Calculated properties

## Ga<sub>2</sub>SiTe (space group I-42d, tetragonal), temperature: 300, carriers: electrons, doping: 19
r2SCAN results
AMSET peak σS² along the most favourable axis divided by σS² along the least favourable axis at equal n-type doping and 300 K: 1.2
peak dimensionless figure of merit for electron carriers at 300 K with an assumed phonon thermal conductivity κ<sub>ph</sub>: 0.95
conduction-band deformation potential: 2.4 eV
high-frequency dielectric constant used as input to AMSET: 12.2

## Cu<sub>2</sub>MgSnTe<sub>4</sub> (space group I-42m, tetragonal), temperature: 300, carriers: electrons, doping: 19
r2SCAN results
AMSET peak σS² along the most favourable axis divided by σS² along the least favourable axis at equal n-type doping and 300 K: 1.5
peak dimensionless figure of merit for electron carriers at 300 K with an assumed phonon thermal conductivity κ<sub>ph</sub>: 0.38
conduction-band deformation potential: 3.4 eV
high-frequency dielectric constant used as input to AMSET: 12.0
ε<sub>static</sub> as supplied to AMSET: 13.8

## CaCd<sub>2</sub>P<sub>2</sub> (space group P-3m1, trigonal), temperature: 300, carriers: electrons, doping: 19
r2SCAN results
AMSET peak σS² along the most favourable axis divided by σS² along the least favourable axis at equal n-type doping and 300 K: 10.8
peak dimensionless figure of merit for electron carriers at 300 K with an assumed phonon thermal conductivity κ<sub>ph</sub>: 0.20
conduction-band deformation potential: 4.2 eV
high-frequency dielectric constant used as input to AMSET: 9.9
ε<sub>static</sub> as supplied to AMSET: 20.0